Simulation summary

With DFT (r2SCAN), we obtain for interstitial Na at the full screw dislocation core in cubic silicon carbide in F-43m (Burgers vector 1/2⟨110⟩, line along ⟨110⟩, core structure: glide set, reconstructed with a double period, one defect per 12.3 Å of line) (remark: this method missed its lab check in Si) a binding energy to the dislocation in charge state +1 (positive = attractive) of 3.60 eV.
With DFT (r2SCAN), we obtain for a Ga atom (bonded to 5 O; 1.63 Å from the defect) at an O vacancy (charge +2; the missing O was bonded to 3 Ga; nearest metals Ga at 1.6 Å, Ga at 2.1 Å, Ga at 2.7 Å, Ga at 2.7 Å and In at 3.2 Å) in amorphous InGaZnO4 (cooled at 3 K/ps) (remark: such values missed their lab check; a learned potential made the glass; includes a lasting rearrangement of the glass) a quadrupole interaction constant C_Q of the ⁷¹Ga nucleus of -10.6 MHz and a η (EFG) of 0.61.
Calculations on the reaction O-H* + In(EtCp) → O-In* + EtCpH (first ligand exchange) on bixbyite In2O3(111) with a bridging hydroxyl coverage of 3.4 OH/nm² (periodic surface cell, 1.78 nm²) with transition-state theory on HSE06-D3(BJ)//r2SCAN+rVV10 (remark: r2SCAN+rVV10 missed its lab check on barriers; a higher saddle may lie on the way; its electronic state is in doubt; the products lie above the transition state) yield a log10 of the rate constant in s⁻¹ from the adsorbed state at 100 °C of -0.2, a log10 of the rate constant in s⁻¹ from the adsorbed state at 200 °C of 2.6, a log10 of the rate constant in s⁻¹ from the adsorbed state at 300 °C of 4.4 and a log10 of the rate constant in s⁻¹ from the adsorbed state at 400 °C of 5.7.
With r2SCAN+rVV10//rev-vdW-DF2, we obtain for the reaction Ru(dmbd)(CO)3* → Ru(CH3C(CH2)C(CH2)CH2)(CO)3* + H* on Ru(10-15) precovered with 5.9 CO per nm² (1.69 nm² cell, dmbd: 2,3-dimethylbutadiene) (remark: the same calculation in rev-vdW-DF2 missed its lab check on clean surfaces' barriers) an activation barrier relative to the adsorbed reactant of 0.35 eV.
Calculations on the loss of one H atom from adsorbed NH3 to the Mo(110) surface, leaving NH2* and H*, at a PF3 precoverage of 3.6 per nm² (cell cross-section 1.12 nm^2) with rev-vdW-DF2 (remark: this method missed its lab check on clean surfaces' barriers) yield an activation barrier relative to the adsorbed reactant of 0.86 eV, a reverse activation barrier from the separately adsorbed products of 1.50 eV and a transition-state destabilisation relative to the clean surface, both energies referenced to the gas (positive = less stable) of -0.25 eV.
Calculations on the product complex for the gas-phase ligand-exchange reaction PtH(CH3)(CO)2 + AlH3 → PtH2(CO)2 + AlH2(CH3) (singlet state) with ωB97M-V//ωB97X-D3(BJ) (remark: not checked against measurements) yield a relative enthalpy at 298 K (vs. separated reactants) of -123.1 kJ/mol.
Calculations on an O atom (bonded to 3 In and 1 Zn; 3.98 Å from the defect) at interstitial H (charge +1; as a hydroxyl; nearest metals Ga at 2.5 Å, In at 2.6 Å, In at 2.8 Å, In at 3.1 Å and In at 3.3 Å) in amorphous In-Ga-Zn-O (In:Ga:Zn = 3:2:1) with HSE06 on r2SCAN geometries (remark: such values missed their lab check; a learned potential made the glass) yield a ¹⁷O QCC (C_Q) of -2.54 MHz.
With HSE06 on r2SCAN geometries, we obtain for an H atom (of a hydroxyl; nearest O at 0.987 and 1.56 Å; its O has Ga at 1.99 Å (which has 6 O), In at 2.13 Å (4 O)) at interstitial H (charge -1; as a hydroxyl; nearest metals Ga at 2.7 Å, Ga at 2.7 Å, In at 2.8 Å, In at 2.8 Å and Ga at 3.2 Å) in amorphous In-Ga-O with In:Ga = 3:1 (remark: such values missed their lab check, which had only other elements; a learned potential made the glass; metals trap two of the electrons, and in HSE06 such forms are almost never as stable as charge +1; includes a lasting rearrangement of the glass) a ²H C_Q of 0.214 MHz and a η (EFG) of 0.09.
With DFT (PBEsol), we obtain for a random distribution of Mo on the Cu sublattice of cubic copper in Fm-3m (concentration of 5.8 per 100 lattice sites, magnetic moments initialized parallel) (remark: relaxed without spin) a shortest Mo–Mo distance of 2.25 Å, a d_min(Mo–Cu) of 2.52 Å and a shortest Cu–Cu distance of 2.43 Å.
With PBEsol ΔSCF on HSE06 geometries, we obtain for an O atom (bonded to 1 H at 0.97 Å, 1 Ga at 1.99 Å, 1 Zn at 2.17 Å and 1 In at 2.20 Å; bonded to the added H; 3.2 Å into the amorphous InGaZnO4 from the interface) at Cu on Ga's site with added H (charge 0; spin moment 1 μB; 3.6 Å into the amorphous InGaZnO4 from the interface) in a stack of SiO2 on InGaZnO4 (both amorphous, model 2) (remark: atoms' shifts narrowly missed their lab check; one small model of the interface; the mean of any spin-split line; a lower structure may be missing) an O 1s binding energy shift with respect to the same atom without the defect of 1.95 eV.
With PBEsol ΔSCF on HSE06 geometries, we obtain for an O atom (bonded to 2 Si at 1.59 to 1.60 Å with an angle of 154°; 4.3 Å from the defect's centre; 1.4 Å into the amorphous SiO2 from the interface at the N face (000-1) of GaN) at an O vacancy (charge 0; 1.3 Å into the amorphous SiO2 from the interface at the N face (000-1) of GaN) in a stack of GaN capped with SiO2 on its polar surfaces (remark: atoms' shifts narrowly missed their lab check; one small model of the interface) an O 1s binding energy shift with respect to the same atom without the defect of 0.02 eV, an O 1s initial-state shift referenced to the same atom without the defect of 0.02 eV and a ΔE_B^final(O 1s), screening term only, vs. the same atom without the defect of 0.00 eV.
With RPBE ΔSCF on r2SCAN+rVV10 geometries, we obtain for a C atom (bonded to 3 C and Ru, and to W of the surface) of intact adsorbed (2,4-dimethylpentadienyl)(ethylcyclopentadienyl)ruthenium on clean (110) surface of tungsten (surface coverage 0.88 nm⁻²) (remark: not checked against measurements; partly dissociated, with a bond stretched by over 18%) a core-level C 1s binding-energy shift (relative to C bonded to 3 C and Ru in gaseous Ru(EtCp)(dmpd), 1.43, 1.43, 1.50 and 2.15 Å from its heavy neighbours, after adding the adsorbate-free surface's work function) of -0.51 eV.
With DD-PBE0 on r2SCAN geometries, we obtain for Sb interstitial in a-La2O3 (charge state -1, E_F at midgap, averaged over the lowest-energy site of each cell) (remark: not checked against measurements; a learned potential made the glass; the glass settled further in some cells; this method may prefer other sites) a solution energy relative to a free Sb atom of -1.19 eV.
With HSE06 on r2SCAN geometries, we obtain for an O atom (bonded to 1 In and 2 Ga; 1.79 Å from the defect) at interstitial H (charge +1; as a hydroxyl; nearest metals Zn at 2.4 Å, Ga at 2.4 Å, In at 2.6 Å, In at 2.6 Å and In at 2.7 Å) in amorphous In-Ga-Zn-O (In:Ga:Zn = 1:2:1) (remark: such values missed their lab check; a learned potential made the glass) a ¹⁷O QCC (C_Q) of 5.29 MHz.
With DFT (PBEsol), we obtain for the band of the wag of SiH2 bonded to two Ge (one mode per cell) at the reacting site before the step SiH2* → Si* + H2(g) (bridging the two atoms of one dimer (Ge and Ge)) on otherwise hydrogen-covered silicon(001)-2×1 with a top layer of germanium (supercell cross-section 2.4 nm²) (remark: not checked against measurements; rough, from few k-points) an absolute IR intensity A per cell (E ∥ surface, both directions summed) of 66 km/mol.
Calculations on the magnesium-tungsten pair (Mg(Hf)–W(Hf)) in monoclinic hafnium oxide in P2_1/c (lowest formation energy configuration for each q) with DFT (r2SCAN) (remark: the supercell may bias an open shell's anisotropy; not checked against measurements) yield a change in formation energy per unit tensile biaxial strain in the (001) plane for charge state -2 with the Fermi level at the valence band maximum of -1 meV/% and a slope of defect formation energy vs. tensile strain, uniaxial stress along [100], charge -2, Fermi level at the valence band edge of -80 meV/%.
Calculations on one H2O molecule in amorphous GeSe2 (at one cell's lowest site, centred 2.52 Å from the nearest atom of the undisturbed glass, closest contact O to Ge 1.98 Å) with r2SCAN+rVV10 (remark: not checked against measurements; a learned potential made the glass; bonds of the glass change) yield an insertion energy (from the gas phase, negative when bound) of -0.56 eV and a solution-energy zero-point correction ΔE_ZPE of 0.08 eV.
With hybrid DFT (HSE06), we obtain for a Ga vacancy near the GaN(0001)/Al2O3 interface (interface 1 (Al2O3 on Ga-polar GaN(0001)), 0.8 Å into the GaN) (remark: one site in one model; a metastable level; a broken-symmetry spin state; this method missed its lab check) a (0/-1) charge transition level above the VBM of GaN of 1.13 eV.
With RPBE ΔSCF on r2SCAN+rVV10 geometries, we obtain for a C atom (in C2H5Zn; bonded to 3 H and C) of the adsorbed product of the step ZnEt2 → ZnEt* + Et* on clean TiN(100) slab (surface coverage 0.86 nm⁻²) (remark: not checked against measurements; the product may have lower forms) a C 1s core-level shift vs. C bonded to 3 H and C in gaseous DEZ (adsorbate-free surface work function added) of -2.32 eV.
With DD-r2SCAN, we obtain for Nb on Ga's site in β-Ga2O3 in C2/m (on the Ga site with 6 O neighbours at a mean 2.00 Å, net spin 0 μB at charge +2 and 1 μB at charge +1) a (+2/+1) CTL above the VBM of 3.61 eV and a (+2/+1) CTL below the CBM of 1.93 eV.
With DFT (PBEsol), we obtain for the band of the antisymmetric C-H stretch of CH3 bonded to Si (4 modes per cell) at the reacting site after the step O-H* + SiMe3(NC4H8) → O-SiMe2(NC4H8)* + CH4 on (101)-oriented alpha-cristobalite SiO2 with 4.9 Q3 Si-OH surface sites per nm² (supercell cross-section 1.6 nm²) (remark: not checked against measurements; the product may have lower forms) an integrated IR absorption intensity per cell, polarised along the surface normal of 3.3 km/mol.
With PBEsol ΔSCF on r2SCAN+rVV10 geometries, we obtain for a Cl atom (in BCl2; bonded to B, and to Pt of the surface) of the adsorbed product of the step BCl3 → BCl2* + Cl* on bare Pt(111) (coverage 0.94 per nm²) (remark: its lab check passed, but had no case like this; the program warned about the relaxation's electronic state; the product may have lower forms) a binding energy of the Cl 2p3/2 photoemission line (zero at the Fermi level, calibrated using one measured line) of 198.56 eV.
With r2SCAN ΔSCF, we obtain for a Ga atom (with a share of the trapped electrons; neighbours O at 1.85, 1.86 and 1.86 Å; nearest metal Ga at 2.41 Å; 3.45 Å from the defect) at interstitial H (charge -1; as a hydroxyl; nearest metals Ga at 2.3 Å, Zn at 2.5 Å, Ga at 2.7 Å, Zn at 2.8 Å and Ga at 2.9 Å) in amorphous Ga-Zn-O with Ga:Zn = 2:1 (remark: not checked against measurements; a learned potential made the glass; metals trap two of the electrons; without the cell's charged background, about 0.2 eV higher per unit of positive charge) a Ga 2p XPS binding energy shift vs. the mean over Ga atoms in the defect-free film of -0.83 eV.
With r2SCAN on HSE06 geometries, we obtain for gold incorporated on the germanium sublattice in rutile germanium dioxide (charge -1, spin 1, about D2h symmetry, nucleus: Ge with 6 O at 1.82 to 1.94 Å, 2.92 Å from the atom with the most spin, mean of 2 alike) an e²qQ/h of ⁷³Ge of -29.1 MHz and an atomic spin population (Voronoi partitioning) of -0.001 electrons.
Calculations on the reaction TiF4* + SiI3* → TiF3* + SiFI3* on the Si/Ti-terminated Ti5Si3(0001) surface with harmonic transition-state theory on RPBE//rev-vdW-DF2 (remark: the program warned about an electronic state) yield a log10 of the forward rate coefficient in s⁻¹ per surface site at 200 °C, for unit coverages of the reactants of -4.0, a log10 of the forward rate coefficient in s⁻¹ per surface site at 300 °C, for unit coverages of the reactants of -1.0, a log10 of the forward rate coefficient in s⁻¹ per surface site at 400 °C, for unit coverages of the reactants of 1.1 and a log10 of the reverse rate coefficient in s⁻¹ per surface site at 300 °C, for unit coverages of the reacting species of 10.8.
Calculations on the reaction Ge-Ge + H2S → Ge-SH + H-Ge of one molecule with one Ge-Ge bond in vitreous GeSe (for cleavage of one 2.6 Å bond chosen for its low TS energy, with attack on Ge bound to 2 Se and 1 Ge, the leaving-group Ge joined to 2 Se and 2 Ge at 103°, 110° and 127° to the cleaved bond) with PBE0-D3(BJ) on r2SCAN+rVV10 geometries (remark: barely checked against measurements; a learned potential made the glass; other bonds change too; probably about 0.2 eV too low, to judge by coupled cluster on molecules; includes a lasting rearrangement of the glass) yield a transition state energy E_TS (referenced to the free gas and pristine glass) of 0.76 eV.
With DFT (r2SCAN), we obtain for vacancy-mediated migration of titanium in hexagonal molybdenum phosphide in P-6m2 (Mo sublattice, paired with V_Mo, rich limits at the elemental references or the onset of spontaneous vacancy formation, other compounds not considered) (remark: this method missed its lab check; a structure wasn't relaxed in its final electronic state; a saddle isn't fully relaxed; diffusion in real samples may be far faster) a diffusion activation energy at the equilibrium vacancy concentration under Mo-rich conditions of 6.27 eV and a diffusion activation energy at the equilibrium vacancy concentration under P-rich conditions of 4.86 eV.
With ωB97M-V//ωB97X-D3(BJ), we obtain for the homogeneous gas-phase silylation step InF3 + SiH2Cl2 → In(SiHCl2)F2 + HF (remark: not checked against measurements) a ΔH‡(298 K) relative to separated reactants on the singlet surface of 87.7 kJ/mol.
With binary-encounter-Bethe (BEB) theory on G0W0 levels//ωB97X-D3(BJ), we obtain for gaseous Co(EtCp)F (name: (ethylcyclopentadienyl)fluorocobalt) (remark: not checked against measurements) a total cross section for ionization by electron impact at 10 eV of 0.259 Å², a total cross section for ionization by electron impact at 12 eV of 0.836 Å², a total cross section for ionization by electron impact at 15 eV of 2.61 Å², a total cross section for ionization by electron impact at 20 eV of 6.76 Å², a total cross section for ionization by electron impact at 30 eV of 13.3 Å² and a total cross section for ionization by electron impact at 50 eV of 19.2 Å².
Calculations on the 15 O atoms (those within 4 Å of the defect) at an O vacancy holding two H (charge 0; as two H on metals; the missing O was bonded to 3 In and 1 Zn; nearest metals Zn at 1.9 Å, In at 2.1 Å, In at 2.2 Å, In at 2.8 Å and In at 3.0 Å) in amorphous In-Zn-O with In:Zn = 1:1 with DFT (r2SCAN) (remark: not checked against measurements; a learned potential made the glass) yield a mean O 1s ΔBE (initial state, same atoms, defective minus defect-free) of 0.02 eV.
With DFT (r2SCAN), we obtain for cleavage along a (111) plane decorated with B interstitials in cubic iridium in Fm-3m (Γ_B = 3.91 nm⁻² (1 per 4 primitive 2D cells), cell charge q = 0, cleaved between atomic planes spaced by 2.22 Å) a cohesive stress at a rigid separation of 0.25 Å of 30.4 GPa, a cohesive stress at a rigid separation of 0.45 Å of 35.8 GPa, a cohesive stress at a rigid separation of 0.65 Å of 33.7 GPa, a cohesive stress at a rigid separation of 0.9 Å of 27.1 GPa, a cohesive stress at a rigid separation of 1.4 Å of 13.9 GPa and a cohesive stress at a rigid separation of 2.2 Å of 3.98 GPa.
Calculations on the Sn-O bond-breaking step in wet etching of SnO (modeled by the Sn(OH)-OSnOH cluster) by liquid water (+3 explicit H2O, pure H2O, hydrolysis) with ωB97M-V/SMD//B3LYP-D4 (remark: this method missed its lab check; the change with temperature is unreliable; rough, as its top isn't a saddle; the metal has fewer neighbors than in many solids, so may react far more easily than its film; the metal may hold too few waters; ωB97M-V's barriers on metals are below measured ones; forms with a further bridge, which can be much lower, were left out) yield a largest free energy barrier at 80 °C measured from the reactants or any preceding minimum of 22.6 kJ/mol, a log10 of the per-bond transition state theory rate in s⁻¹ at 80 °C in pure H2O of 9.5, a largest free energy barrier at 160 °C measured from the reactants or any preceding minimum of 21.9 kJ/mol and a log10 of the per-bond transition state theory rate in s⁻¹ at 160 °C in pure H2O of 10.3.